Simulation summary

Compound & Case & Method & Remark & Solution energy (taking up bixbyite In2O3 and giving off β-Ga2O3) [eV per In] & Δ(E$_{vac}$,near − E$_{vac}$,far) on doping (faces near to and far from the dopants) [eV] \\
\hline
a free-standing (100) film of 6 cation layers cut from β (C2/m) Ga2O3 & indexed on a 12.2 × 3.0 × 5.8 Å cell, 2×1 cell, bare, doped with 1 In for Ga per 35 Å² cell, dopants in the second cation layer & r²SCAN+rVV10 & not checked against measurements & 0.296 & -0.17 \\